Simulation summary

rev-vdW-DF2 predicts that Al(C2H5)F2/NiAl(110) with mixed Al/Ni termination has a shortest Al–Ni bond length between adsorbate and surface of 2.37 Å, a nearest-neighbour distance from adsorbate Al to surface Al of 2.89 Å, a shortest F–Al bond length between adsorbate and surface of 1.91 Å, a d_Al–C of the adsorbed species of 1.96 Å, an intramolecular C–C bond length of the adsorbed species of 1.54 Å and a d_Al–F of the adsorbed species of 1.83 Å.